Q: What does HISS give for tetragonal TaV₃Pt₄ (I4/mmm)?
A: The density of states within about 0.4 eV of the Fermi energy is 0.380 states/eV per atom, the highest Gamma-point phonon wavenumber of the calculated cell is 271.2 cm^-1 and the formation energy referenced to the P4/mmm phases of VPt and TaPt is -53.41 meV per atom.

Q: What does r2SCAN+D3(BJ) give for trigonal MoReS₃Te (P3m1)?
A: The theoretical energy gap is 0.00 eV.